Computed values

We ran hybrid DFT (HSE06) on a neutral Sc vacancy in Sc2InAlN4 [P4/mmm] (32-atom cell, from the pure elements) (remark: doubtful: it includes the strain energy of another functional's geometry) and found that its defect formation energy is 10.7 eV.
We ran BEEF-vdW on V<sub>Ni</sub><sup>0</sup> (site 1 of 2) in Fr2 Ni3 S4 [Fmmm] (cell size N<sub>atoms</sub> = 36) and found that its net spin moment of the cell is 2 μB and its largest spin moment on one atom is 0.207 μB.
When Al3AsP2 [Cc] is calculated with MACE-MPA-0 (machine-learned potential), the volume is 21 Å³ per atom.
When In4HgTe3 [P2/c] is calculated with PET-OMAD-S (machine-learned potential), the lowest optical phonon at the zone centre (negative if imaginary) is 28.87 cm⁻¹.
When In<sub>Si</sub> (next to 2 Nb, 9 Si and 3 Ta) in Nb2 Si6 Ta1 [C222] (1-in-24 replacement) is calculated with DFT (r2SCAN), the density of states within about 0.4 eV of the Fermi level is 0.296 states/eV per atom.
When P<sub>O</sub> in paratellurite (tellurium dioxide) (6.25% P doping) is calculated with DSH (remark: doubtful), the calculated widest gap near the Fermi level is 1.529 eV. As measured, undoped TeO2 (α, P41212) has an optical gap of 3.75 eV.
We ran HLE17 on a neutral Br vacancy (next to 1 Cd and 2 V) in a sheet of V2CdBr6 (27-atom cell) (remark: not the ground state; doubtful: the moment doesn't fit the electron count, so bands are partly filled on this k-mesh) and found that its net spin moment of the cell is 18.22 μB and its largest spin moment on one atom is 2.860 μB.
We ran DFT (r2SCAN) on Fe5 Ni3 [Cmmm] (remark: doubtful: it relaxed to a cell whose proportions differ from the given one's by over 8%) and found that its net moment is 2.0 μB per atom. In experiments on Fe0.625Ni0.375 (alloy), the saturation moment per atom is 1.914 μB (2 K, mean moment, mainly fcc).
We ran DFT (PBEsol) on ScRh6Ga5 [Cmmm] and found that its lowest optical phonon at the zone centre (negative if imaginary) is 98.26 cm⁻¹.
We ran DFT (PBEsol) on Ag1 Cu2 Y6 Zn3 [I4mm] and found that its energy of formation is -0.3 eV per atom.
We ran r²SCAN+rVV10 on Cu2 In1 Pd8 [C2/m] and found that its calculated band gap is 0.0 eV.
When Al2 Ba2 Ga2 S3 Se5 [P1] is calculated with hybrid DFT (HSE06) (remark: doubtful: it includes the strain energy of another functional's geometry), the energy of mixing from BaGaAlS4 and BaGaAlSe4 in the P4/nbm structure is 5.482 meV/atom.